| Formula | Symmetry | Functional | Remark | Result |
|---|---|---|---|---|
| ScAg2Al | Fm-3m | DFT-r2SCAN | metallic, and in good metals electrons carry most of the heat | electronic thermal conductivity by Wiedemann Franz at 300 K 42 W/(m K); bulk over shear modulus 3.20; longitudinal sound speed 4.68 km/s; transverse sound speed 2.20 km/s; mean sound speed 2.47 km/s; Debye temperature 283 K; minimum lattice thermal conductivity 0.75 W/(m K) |
| Tl2PbHgBr4 | C2/m | DFT-HSE06 | - | theoretical band gap 2.22 eV |
| Pd<sub>5</sub>Ga<sub>2</sub>Sn intermetallic | #140 | DFT-r2SCAN | - | field gradient Vzz (Ga) 2.31 ×10²¹ V/m²; field gradient's asymmetry (Ga) 0.63; quadrupole coupling size (Ga) 9.55 MHz; highest NQR line (Ga) 5.08 MHz; field gradient Vzz (Sn) -3.34 ×10²¹ V/m²; field gradient's asymmetry (Sn) 0.00 |
| TiCuAg intermetallic | #129 | DFT-r2SCAN | - | bulk modulus 124 GPa |
| calcium cobalt fluoride Ca<sub>2</sub>CoF<sub>6</sub> | #14 | r2SCAN+U | - | formation energy -3.55 eV per atom |
| HfGeSe | #129 | DFT-r2SCAN | - | bulk modulus 118 GPa |
| Sc<sub>2</sub>Ga<sub>2</sub>Sn intermetallic | #127 | DFT-r2SCAN | - | formation energy -0.62 eV per atom |
| YPt<sub>3</sub>Ga<sub>4</sub> intermetallic | #123 | DFT-r2SCAN | - | interband ε2 (3 eV) 8.7; interband ε2 (5 eV) 6.2 |